| Formula | Space group | Theory | Theoretical largest E$_g$ near the Fermi energy [eV] | Theoretical energy gap between occupied and unoccupied states [eV] | measured |
|---|---|---|---|---|---|
| ordered Si$_{0.5}$Ge$_{0.5}$ | Cm, No. 8 | GFN1-xTB (tight binding) | 0.216 | 0.216 | Si0.5Ge0.5 (alloy, amorphous): optical gap 1.43 eV (film, hydrogenated a-Si,Ge:H, about 50 at.% Ge, magnetron sputtered, Tauc plot) |
| Hf2ZrSe6 | C2/m | HSE06@PBE | 1.243 | 1.243 | - |